[r2SCAN+rVV10] CH3 adsorbed on hydroxylated anatase TiO2(001), with 4.7 terminal OH per nm², coverage 0.78 per nm², intact (remark: a self-trapped state could be lower; the gap nearly closes, so it's sensitive to the cell and method; the real surface's reconstruction is left out): slab deformation energy = 1.26 eV, ΔE_def of the adsorbate = 0.29 eV, interaction energy of adsorbate and substrate frozen in their adsorbed geometries = -2.83 eV, Ec^nl contribution to E_ads = -0.14 eV, change in zero-point energy upon adsorption = 0.25 eV, highest harmonic wavenumber of the adsorbate = 3140 1/cm
[r2SCAN+rVV10] SiH3(NMe2) adsorbed on Ge(100)-(2×1), with one Cl on each dimer atom, intact molecule, surface coverage 0.78 nm^-2 (remark: at best metastable, as a reacted form is lower in r2SCAN+rVV10): slab deformation energy = 0.00 eV, ΔE_def of the adsorbate = 0.00 eV, interaction energy of adsorbate and substrate frozen in their adsorbed geometries = -0.33 eV, Ec^nl contribution to E_ads = -0.21 eV
[r2SCAN+rVV10] CHF3 adsorbed on fluorinated α-Al2O3(0001), with 15.3 bridging F per nm², coverage 0.73 per nm², intact: slab deformation energy = 0.00 eV, ΔE_def of the adsorbate = 0.00 eV, interaction energy of adsorbate and substrate frozen in their adsorbed geometries = -0.21 eV, Ec^nl contribution to E_ads = -0.14 eV, change in zero-point energy upon adsorption = 0.02 eV, highest harmonic wavenumber of the adsorbate = 3138 1/cm
[r2SCAN+rVV10] BuNH2 adsorbed on amorphous SiO2 with 2.1 OSiMe3 and 2.1 OH per nm², coverage 0.69 per nm², intact (remark: distant slab atoms move, so it may depend on the cell's size; one small patch, and a learned potential made the glass; the surface is metastable, as it has a lower form): slab deformation energy = 0.32 eV, ΔE_def of the adsorbate = 0.02 eV, interaction energy of adsorbate and substrate frozen in their adsorbed geometries = -1.34 eV, Ec^nl contribution to E_ads = -0.38 eV
[r2SCAN+rVV10] acetic acid adsorbed on bare hexagonal La2O3(0001), intact molecule, surface coverage 0.83 nm^-2 (remark: at best metastable, as a reacted form is lower in r2SCAN+rVV10): slab deformation energy = 1.34 eV, ΔE_def of the adsorbate = 2.58 eV, interaction energy of adsorbate and substrate frozen in their adsorbed geometries = -4.98 eV, Ec^nl contribution to E_ads = -0.30 eV
[r2SCAN+rVV10] N2 on the bare (001) surface of TiSi2 in the C54 structure, intact molecule, surface coverage 0.64 nm^-2 (remark: the thin slab distorts; the surface is metastable, as it has a lower form; a bond of the surface opens): slab deformation energy = 1.28 eV, ΔE_def of the adsorbate = 3.87 eV, interaction energy of adsorbate and substrate frozen in their adsorbed geometries = -6.10 eV, Ec^nl contribution to E_ads = -0.17 eV, change in zero-point energy upon adsorption = 0.07 eV, highest harmonic wavenumber of the adsorbate = 978 1/cm
[r2SCAN+rVV10] HI adsorbate on TiN(111) capped with a saturated NH layer in place of the next N layer, intact molecule, surface coverage 1.08 nm^-2 (remark: an idealized termination; at best metastable, as a reacted form is lower in r2SCAN+rVV10): slab deformation energy = 0.05 eV, ΔE_def of the adsorbate = 0.01 eV, interaction energy of adsorbate and substrate frozen in their adsorbed geometries = -0.42 eV, Ec^nl contribution to E_ads = -0.18 eV, change in zero-point energy upon adsorption = 0.02 eV, highest harmonic wavenumber of the adsorbate = 1954 1/cm
[r2SCAN+rVV10] atomic N adsorbed on aminated monoclinic HfO2(001), with 3.8 bridging NH2 and 3.8 bridging OH per nm², surface coverage 0.95 /nm² (remark: the surface is metastable, as it has a lower form; at best metastable, as a reacted form is lower in r2SCAN+rVV10; a bond of the surface opens): slab deformation energy = 3.07 eV, interaction energy of adsorbate and substrate frozen in their adsorbed geometries = -4.64 eV, Ec^nl contribution to E_ads = -0.12 eV, change in zero-point energy upon adsorption = 0.11 eV, highest harmonic wavenumber of the adsorbate = 1186 1/cm
[r2SCAN+rVV10] Ti(OiPr)4 adsorbed on fluorinated wurtzite ZnO(10-10), with 11.9 F per nm², intact molecule, surface coverage 0.50 nm^-2 (remark: the surface is metastable, as it has a lower form; a bond of the surface opens): slab deformation energy = 1.54 eV, ΔE_def of the adsorbate = 0.62 eV, interaction energy of adsorbate and substrate frozen in their adsorbed geometries = -4.58 eV, Ec^nl contribution to E_ads = -0.82 eV
[r2SCAN+rVV10] adsorbed SiCl4 on Si(110):H with every surface Si site bearing one H, intact molecule, surface coverage 0.80 nm^-2: slab deformation energy = 0.00 eV, ΔE_def of the adsorbate = 0.00 eV, interaction energy of adsorbate and substrate frozen in their adsorbed geometries = -0.30 eV, Ec^nl contribution to E_ads = -0.22 eV, change in zero-point energy upon adsorption = 0.01 eV, highest harmonic wavenumber of the adsorbate = 616 1/cm
[r2SCAN+rVV10] SiH(NMe2)3 adsorbed on bare β-Ga2O3(010), intact molecule, surface coverage 0.73 nm^-2 (remark: the surface is metastable, as it has a lower form; at best metastable, as a reacted form is lower in r2SCAN+rVV10): slab deformation energy = 1.17 eV, ΔE_def of the adsorbate = 3.21 eV, interaction energy of adsorbate and substrate frozen in their adsorbed geometries = -7.75 eV, Ec^nl contribution to E_ads = -0.82 eV
[r2SCAN+rVV10] adsorbed CH3I on bare Cu(111), intact molecule, surface coverage 1.14 nm^-2: slab deformation energy = 0.03 eV, ΔE_def of the adsorbate = 0.01 eV, interaction energy of adsorbate and substrate frozen in their adsorbed geometries = -0.78 eV, Ec^nl contribution to E_ads = -0.33 eV, change in zero-point energy upon adsorption = 0.00 eV, highest harmonic wavenumber of the adsorbate = 3194 1/cm